Calculated properties

compound & symmetry & system & functional & remark & result \\
\hline
(100)-oriented TaTiGe$_2$Si$_2$ surface & C2 & slab thickness = 8.5 Å & r²SCAN & - & vacuum work function 4.27 eV \\
(100)-oriented MnPBr surface & Pca2$_1$ & slab thickness = 11.7 Å & GGA-PBE & not the ground state & maximum atom-resolved spin moment 3.581 μ_B \\
C$_3$Si & R3m & - & PW91 & doubtful: it includes the strain energy of another functional's geometry & E$_{form}$ 0.41 eV per atom \\
In$_7$As$_4$Sb$_3$ & P1 & gallium dopant on an indium site (site 2 of 4), site fraction 1/14 & PET-MAD-S 1.6 (machine-learned potential) & - & energy of substitution 0.04 eV \\